DFT results

ordered Pd2Sb0.5As0.5 in Cmc21, No. 36 was studied in r²SCAN+rVV10, where its formation energy equals -0.4 eV per atom. the Pr-Tb-Ga compound Pr2Tb3Ga4 in Pnma, No. 62 was studied in r²SCAN+rVV10, where its formation energy equals -0.7 eV per atom. Within r2SCAN, Sc6Sn2O (scandium tin oxide) in P-3m1, No. 164 is found to have a formation energy of -1.2 eV per atom. NaCrSi2O6 in C2/c was studied in r²SCAN+U, where its formation energy equals -2.8 eV per atom. H2O5V2 in C2/m, No. 12 was studied in r²SCAN+rVV10, where its formation energy equals -2.1 eV per atom. Hf4Se (hafnium selenide) in P2/c, No. 13 was studied in r2SCAN, where its formation energy equals -0.4 eV per atom. BIn3O6 in Cm, No. 8 was studied in r2SCAN, where its formation energy equals -2.0 eV per atom. K2PdC2 in P-3m1 was studied in r2SCAN, where its formation energy equals -0.1 eV per atom. VP2 (vanadium diphosphide) in C2/m, No. 12 was studied in r2SCAN, where its formation energy equals -0.7 eV per atom. Within r2SCAN, the Hf-Ni-Ir compound Hf4NiIr in I422, No. 97 is found to have a formation energy of -0.5 eV per atom. RbInO2 in R-3m was studied in r2SCAN, where its formation energy equals -1.7 eV per atom. YPd5Al2 in I4/mmm was studied in r²SCAN+rVV10, where its formation energy equals -1.0 eV per atom. Within r²SCAN+rVV10, AlTaO4 (aluminum orthotantalate) in Pbcn, No. 60 is found to have a formation energy of -3.3 eV per atom. the Ni-Ir compound Ni8Ir3 in C2/m, No. 12 was studied in r2SCAN, where its formation energy equals 0.0 eV per atom. Within HSE06, ordered Sc0.5Ga0.5N in Pna21, No. 33 is found to have a formation energy of -1.1 eV per atom. NiO in Fm-3m was studied in r2SCAN, where its formation energy equals -1.2 eV per atom. When it is measured, the formation enthalpy is -57.5 kcal/mol, or -1.25 eV/atom (298 K). defect chalcopyrite zinc aluminum telluride was studied in r2SCAN, where its formation energy equals -0.6 eV per atom. the Zr-Cu compound Zr4Cu3 in I4/mmm, No. 139 was studied in r2SCAN, where its formation energy equals -0.1 eV per atom. AgO5SbSi in Pnna, No. 52 was studied in r²SCAN0, where its formation energy equals -1.9 eV per atom. Within r2SCAN, NbSn2 in Fddd is found to have a formation energy of -0.1 eV per atom. Within r2SCAN, βII-trilithium vanadate is found to have a formation energy of -2.6 eV per atom. Within PBEsol, MgFeC2 (magnesium iron carbide) in Amm2, No. 38 is found to have a formation energy of 0.2 eV per atom. TiMoN2 (titanium molybdenum nitride) in Pmmn, No. 59 was studied in HSE06, where its formation energy equals -1.1 eV per atom. Zn2MnTa2O8 in C2/c was studied in r2SCAN, where its formation energy equals -2.5 eV per atom. Within r2SCAN, Ca5YO6 (calcium yttrium oxide) in C2/m, No. 12 is found to have a formation energy of -3.2 eV per atom. AsSc2Te in R-3m, No. 166 was studied in r²SCAN+rVV10, where its formation energy equals -1.5 eV per atom. the Fe-Co compound Fe3Co7 in C2/m, No. 12 was studied in r²SCAN+rVV10, where its formation energy equals -0.1 eV per atom. Within r²SCAN+U, SnVO4 (tin vanadium oxide) in Cmmm, No. 65 is found to have a formation energy of -2.2 eV per atom. Within r2SCAN, Cs3FeO3 (cesium iron oxide) in P21/c, No. 14 is found to have a formation energy of -1.6 eV per atom. Within r2SCAN, Ti2CrB2 in P4/mbm is found to have a formation energy of -0.7 eV per atom. Li3BiS3 (lithium bismuth sulfide) in R-3, No. 148 was studied in HSE06, where its formation energy equals -1.0 eV per atom. Nd3Ta2N6 (neodymium tantalum nitride) in I4/mmm, No. 139 (nonmagnetic calculation) was studied in r2SCAN, where its formation energy equals -1.6 eV per atom.